With r2SCAN, we obtain for O_C in 4H-silicon carbide [P6_3mc, no. 186] (4H polytype, hexagonal (h) C site, neutral, O relaxed off the site) (remark: rough, as a distortion around the defect is nearly unstable) a stretching force constant between O and Si (the nearest Si among the neighbors of O and of its starting site) of 11.7 eV/Å², a stretching force constant between O and Si (the 2nd nearest Si among the neighbors of O and of its starting site) of 8.6 eV/Å², a stretching force constant between O and Si (the 3rd nearest Si among the neighbors of O and of its starting site) of -1.1 eV/Å² and a stretching force constant between O and Si (the 4th nearest Si among the neighbors of O and of its starting site) of 2.8 eV/Å².